According to PET-OMAD-S (machine-learned potential), neutral antisite As on the In sublattice (As$_{\mathrm{In}}$) (next to 6 Sb) in In$_{3}$AsSb$_{2}$ (space group No. 164) (pure-element reservoirs, 24-atom supercell) has a formation energy of 0.19 eV.
At the MS2 level, a neutral Sn vacancy (6-fold site) in Sn3GeSi2N8 (space group Imm2) (28-atom cell, from the pure elements) (remark: doubtful: it includes the strain energy of another functional's geometry) shows a formation energy of 6.35 eV.